Q: What does DFT-PBEsol give for a neutral O interstitial in Al2NP (R-3m) (28-atom cell)?
A: The electronic density of states near the Fermi level (within about 0.4 eV) is 0.168 states/eV per atom.

Q: What does hybrid DFT (HSE06) give for Li2ZnCdAs2 (P-4m2)?
A: The theoretical band gap is 0.97 eV.

Q: What does DFT-PBE give for Mg3MnTe4 (P-4m2)?
A: The theoretical largest Eg near the Fermi energy is 1.754 eV and the theoretical energy separation between the highest filled and lowest empty states is 1.754 eV.

Task: estimate the r2SCAN+D3(BJ) result for NbMoSSe₃ (P3m1, #156).
Answer: unit-cell parameter a 3.349 Å and c lattice constant 12.71 Å